Computed values

Q: What does PBE+D3(BJ) give for a two-dimensional structure of Hf4ZrSe10 (C2/m, #12) (1 monolayer)?
A: The harmonic mean of the directional hole effective masses is 0.174 mₑ.

Q: What does GGA-PBEsol give for a neutral silicon-on-magnesium antisite (SiMg) (site 1 of 2) in Mg4GeSiO8 (P3m1, #156) (28-atom cell, μ_i = μ_i(pure element))?
A: The defect formation energy is 5.1 eV.

Task: estimate the r2SCAN meta-GGA result for a neutral Cu interstitial in beta-K2CO3 (C2/c) (36-atom cell, from the pure elements).
Answer: defect formation energy 4.2 eV

Q: What does GGA-PBEsol give for a neutral magnesium-on-vanadium antisite (Mg_V) in LiMgVO4 (Cmcm, #63) (28-atom supercell)?
A: The largest atomic spin magnetic moment is 0.625 Bohr magnetons.